Computed values

Formula	Space group	System	Method	Remark	IP [eV]
tetragonal ordered PbSe0.5Te0.5	I41/amd	(100) surface plane, thickness t = 9.4 Å	TASK	-	4.36
tetragonal LaOBr	P4/nmm	(100) surface plane, thickness t = 12.3 Å	r²SCAN	-	5.88
TlCO2H	-	(001)-oriented film, around 9 angstroms thick, outermost oxygen swapped out for selenium	optB88-vdW	-	5.55
monoclinic YClBr2	C2/m	freestanding sheet, 3 ML	rVV10	-	7.43
monoclinic Cd3Zn3S4Se2	C2	(100) surface plane, thickness t = 18.1 Å	r2SCAN+SOC	-	6.10
tetragonal Ga2SiSe	I-42d	(110) surface plane, thickness t = 4.0 Å	r2SCAN+rVV10	-	5.49
monoclinic PdSnSe4	P2/m	freestanding sheet, 1L nanosheet	HSE06+D3(BJ)	-	6.20
ZnGeO3	Pnma	(100) surface, 7.6 Å film	HSE06	-	7.65
tetragonal SrZnCl4	I41/a	(001) surface plane, thickness t = 7.1 Å	SG4	-	7.44
monoclinic CdSbP	C2	(100) surface plane, thickness t = 8.8 Å	HSE06	-	5.17
CeSbTe	-	(001)-oriented film, around 9 angstroms thick, outermost tellurium swapped out for sulfur	HSE06	-	4.92
rhombohedral Ga4AlP3As2	R3m	(11-20) surface plane, thickness t = 5.9 Å	optB88-vdW	-	5.55
monoclinic Sc2S3	C2/c	(010) surface plane, thickness t = 16.3 Å	HSE06	-	6.28
tetragonal Al2SiSe	I-42d	(110) surface plane, thickness t = 10.1 Å	MS-PBEl	-	5.20
Bi5SbS3Te6	-	freestanding sheet	WC	doubtful	5.13
Zn3SSe2	Cc	(010) surface, 11.8 Å film	LDA	-	6.00
CuAsO2	-	freestanding sheet	HSE06	-	5.17
trigonal PbSn2Se2Te	P3m1	(11-20) surface plane, thickness t = 8.6 Å	rev-vdW-DF2	-	4.74
tetragonal AgAlO2	I-42d	(110) surface plane, thickness t = 8.7 Å	HISS	-	7.28
monoclinic In2Ga2S3Se3	C2	(100) surface plane, thickness t = 14.3 Å	PBEsol	-	5.80
Ag2GeS3	Imm2	(100) surface, 7.6 Å film	r²SCAN	-	5.84
tetragonal RbLi2F3	I4/mmm	(100) surface plane, thickness t = 3.9 Å	optPBE-vdW	-	7.04
monoclinic ordered Sb2Se0.5Te2.5	P2/m	freestanding sheet, 1L nanosheet	r2SCAN+D3(BJ)	-	5.01
WMoSeTe3	-	freestanding sheet	rMS-RPBEl	doubtful	4.95